r2SCAN ΔSCF on r2SCAN+rVV10 geometries gives an N atom (in a molecule with no bond to the surface; bonded to H, C and N; donating an H bond to O) of intact adsorbed 1,2,4-triazole on a-SiO2 (4.1 OH/nm²) (coverage 0.69 per nm²) (remark: not checked against measurements; one small patch, and a learned potential made the glass; the surface is metastable, as it has a lower form) a core-level N 1s binding-energy shift (relative to N bonded to H, C and N in gaseous triazole) of -0.26 eV, an initial-state part of the N 1s shift (relative to N bonded to H, C and N in gaseous triazole) of 0.63 eV and a final-state (screening) part of the N 1s shift (relative to N bonded to H, C and N in gaseous triazole) of -0.89 eV.
r2SCAN ΔSCF gives a Sc(Si) center in β-Si3N4 [P6_3/m, No. 176] (charge -1, atom: N with 2 Si at 1.66 to 1.67 Å and 1 Sc at 1.99 Å, 2.0 Å from the defect) (remark: such values missed their lab check) a core-level N 1s binding-energy shift (relative to the same site in the perfect crystal) of -1.89 eV, a core-level N 1s binding-energy shift (relative to the mean over N's sites in the perfect crystal) of -1.79 eV, an initial-state part of the N 1s shift (relative to the same site in the perfect crystal) of -1.76 eV and a final-state (screening) part of the N 1s shift (relative to the same site in the perfect crystal) of -0.13 eV.
HSE06 ΔSCF on r2SCAN+rVV10 geometries gives an N atom (bonded to 2 C and Hf, and to Hf of the surface; one of 2 alike) of intact adsorbed Hf(NMe2)4 on OH-terminated m-HfO2(-111) (terminal OH: 2.3 nm⁻², bridging OH: 2.3 nm⁻²) (coverage 0.76 per nm²) (remark: not checked against measurements; at best metastable, as a reacted form is lower) a core-level N 1s binding-energy shift (relative to N bonded to 2 C and Hf in gaseous Hf(NMe2)4) of -0.16 eV.
PBEsol ΔSCF on r2SCAN+rVV10 geometries gives an N atom (in N2; bonded to N) of reacted N2O (split into N2 (on Ru) and O (on Ru)) on (2×2)-O/Ru(0001) (0.25 ML, hcp hollow) (coverage 0.99 per nm²) (remark: not checked against measurements; other products may be lower) a core-level N 1s binding-energy shift (relative to N bonded to N in gaseous N2O, after adding the adsorbate-free surface's work function) of -4.33 eV.